First-principles data

Formula	Method	Remark	Result
a-HfO₂-Al₂O₃-ZrO₂ (25.9 mol% ZrO₂ and 17.6 mol% Al₂O₃, balance HfO₂)	r²SCAN with HSE06's shift	a learned potential made the glass	computed optical band gap (Tauc) 5.423 eV; index of refraction (n) for 633 nm light 2.023
a-Te₃₀Ge₂₉As₂₂Sb₁₉	r²SCAN+rVV10	a learned potential made the glass; this method failed its lab check; its conductivities tend to be low	Allen–Feldman thermal conductivity κ_AF at T = 100 K 0.149 W/m·K; Allen–Feldman thermal conductivity κ_AF at T = 150 K 0.156 W/m·K; Allen–Feldman thermal conductivity κ_AF at T = 200 K 0.159 W/m·K; Allen–Feldman thermal conductivity κ_AF at T = 250 K 0.160 W/m·K; Allen–Feldman thermal conductivity κ_AF at T = 400 K 0.162 W/m·K; Allen–Feldman thermal conductivity κ_AF at T = 500 K 0.162 W/m·K